Calculated properties

TaWTcC2N (Amm2) was studied in r2SCAN meta-GGA, where its volumetric mass density equals 13.41 g/cm3, its E<sub>compound</sub> − E<sub>competing</sub> phases equals 89 meV atom⁻¹, its cohesive energy equals 7.48 eV atom⁻¹ and its DOS at the Fermi level equals 0.28 per eV per atom.
monoclinic Mg<sub>2</sub>NiO<sub>3</sub> (#12) was studied in r2SCAN+U, where its volumetric mass density equals 4.66 g/cm3 and its E<sub>compound</sub> − E<sub>competing</sub> phases equals 7 meV atom⁻¹.
cubic Sc<sub>6</sub>Cu<sub>17</sub>Al<sub>7</sub> (#225) was studied in r2SCAN meta-GGA, where its volumetric mass density equals 5.95 g/cm3, its E<sub>compound</sub> − E<sub>competing</sub> phases equals 13 meV atom⁻¹, its cohesive energy equals 4.23 eV atom⁻¹ and its DOS at the Fermi level equals 0.45 per eV per atom.
Within r2SCAN meta-GGA, rhombohedral ScZr<sub>2</sub>TlB<sub>5</sub> (#166) is found to have a volumetric mass density of 7.23 g/cm3, a cohesive energy of 6.25 eV atom⁻¹ and a DOS at the Fermi level of 0.207 per eV per atom.
Al5Si18C20PN4 (Pm) was studied in HSEsol, where its volumetric mass density equals 3.28 g/cm3 and its E<sub>compound</sub> − E<sub>competing</sub> phases equals 44 meV atom⁻¹.
hexagonal GaMo<sub>3</sub>Te<sub>3</sub> (#176) was studied in r2SCAN+rVV10, where its volumetric mass density equals 7.30 g/cm3 and its cohesive energy equals 4.29 eV atom⁻¹.
Within r2SCAN meta-GGA, MgCr4Pd5Pt2 (P4/mmm) is found to have a volumetric mass density of 10.88 g/cm3, an E<sub>compound</sub> − E<sub>competing</sub> phases of -1 meV atom⁻¹, a cohesive energy of 4.33 eV atom⁻¹ and a DOS at the Fermi level of 0.72 per eV per atom.
Within r2SCAN+U+rVV10, rhombohedral CaNi<sub>3</sub>O<sub>7</sub> (#148) is found to have a volumetric mass density of 4.48 g/cm3 and an E<sub>compound</sub> − E<sub>competing</sub> phases of 102 meV atom⁻¹.
Within r2SCAN meta-GGA, ScRh3Ge2 (P6mm) is found to have a volumetric mass density of 8.41 g/cm3, an E<sub>compound</sub> − E<sub>competing</sub> phases of 133 meV atom⁻¹, a cohesive energy of 5.40 eV atom⁻¹ and a DOS at the Fermi level of 0.20 per eV per atom.
monoclinic MgTi<sub>3</sub>V<sub>2</sub>Si<sub>2</sub>O<sub>16</sub> (#12) was studied in GGA-PBEsol, where its volumetric mass density equals 3.51 g/cm3 and its E<sub>compound</sub> − E<sub>competing</sub> phases equals 82 meV atom⁻¹.
cubic Ir (iridium) (#225) was studied in r2SCAN meta-GGA, where its volumetric mass density equals 21.94 g/cm3, its E<sub>compound</sub> − E<sub>competing</sub> phases equals 77 meV atom⁻¹, its cohesive energy equals 7.05 eV atom⁻¹ and its DOS at the Fermi level equals 0.92 per eV per atom. Experimentally, Ir (fcc, Fm-3m) has a density of 22420 kg/m³, or 22.42 g/cm³ (290 K) and a cohesive energy of 6.94 eV per atom.
rhombohedral ZnAl (#166) was studied in r2SCAN meta-GGA, where its volumetric mass density equals 5.03 g/cm3, its E<sub>compound</sub> − E<sub>competing</sub> phases equals 24 meV atom⁻¹, its cohesive energy equals 2.51 eV atom⁻¹ and its DOS at the Fermi level equals 0.29 per eV per atom.
Within r2SCAN meta-GGA, cubic Li<sub>2</sub>MgTi<sub>3</sub>O<sub>8</sub> (#198) is found to have a volumetric mass density of 3.52 g/cm3, an E<sub>compound</sub> − E<sub>competing</sub> phases of 0 meV atom⁻¹ and a cohesive energy of 6.08 eV atom⁻¹.
Within r2SCAN meta-GGA, triclinic ordered CoSe<sub>0.375</sub>S<sub>1.625</sub> (#1) is found to have a volumetric mass density of 5.32 g/cm3, an E<sub>compound</sub> − E<sub>competing</sub> phases of 16 meV atom⁻¹, a cohesive energy of 3.91 eV atom⁻¹ and a DOS at the Fermi level of 0.29 per eV per atom.
Within r2SCAN meta-GGA, Co2Sn13 (P-1) is found to have a volumetric mass density of 7.11 g/cm3, an E<sub>compound</sub> − E<sub>competing</sub> phases of 126 meV atom⁻¹, a cohesive energy of 3.33 eV atom⁻¹ and a DOS at the Fermi level of 0.35 per eV per atom.
hexagonal MgPtSi (#189) was studied in r2SCAN meta-GGA, where its volumetric mass density equals 8.62 g/cm3, its cohesive energy equals 4.74 eV atom⁻¹ and its DOS at the Fermi level equals 0.312 per eV per atom.
Ga7AlAs8 (F-43m) was studied in r2SCAN+rVV10, where its volumetric mass density equals 5.13 g/cm3, its E<sub>compound</sub> − E<sub>competing</sub> phases equals 2 meV atom⁻¹ and its cohesive energy equals 3.55 eV atom⁻¹.
Within r2SCAN meta-GGA, PtSbAs (Pnma) is found to have a volumetric mass density of 9.68 g/cm3, a cohesive energy of 4.12 eV atom⁻¹ and a DOS at the Fermi level of 0.18 per eV per atom.
cubic Ge<sub>13</sub>As<sub>4</sub>Te<sub>2</sub> (#227) was studied in r2SCAN+rVV10, where its volumetric mass density equals 5.39 g/cm3, its E<sub>compound</sub> − E<sub>competing</sub> phases equals 142 meV atom⁻¹, its cohesive energy equals 3.58 eV atom⁻¹ and its DOS at the Fermi level equals 0.15 per eV per atom.
Within r2SCAN+U, orthorhombic AgFeO<sub>3</sub> (#63) is found to have a volumetric mass density of 5.87 g/cm3.
trigonal TlCu<sub>3</sub>O<sub>2</sub> (#164) was studied in r2SCAN+rVV10, where its volumetric mass density equals 7.79 g/cm3 and its cohesive energy equals 3.91 eV atom⁻¹.
Within r2SCAN meta-GGA, Lu2RuAl (Fm-3m) is found to have a volumetric mass density of 10.02 g/cm3, an E<sub>compound</sub> − E<sub>competing</sub> phases of 111 meV atom⁻¹, a cohesive energy of 5.09 eV atom⁻¹ and a DOS at the Fermi level of 0.50 per eV per atom.
La4N2S3 (Pnnm) was studied in r2SCAN meta-GGA, where its volumetric mass density equals 5.25 g/cm3, its E<sub>compound</sub> − E<sub>competing</sub> phases equals -47 meV atom⁻¹ and its cohesive energy equals 6.01 eV atom⁻¹.
Within r2SCAN+rVV10, monoclinic MgZn<sub>2</sub>Al<sub>2</sub>Te<sub>6</sub> (#5) is found to have a volumetric mass density of 4.81 g/cm3, an E<sub>compound</sub> − E<sub>competing</sub> phases of 19 meV atom⁻¹ and a cohesive energy of 3.13 eV atom⁻¹.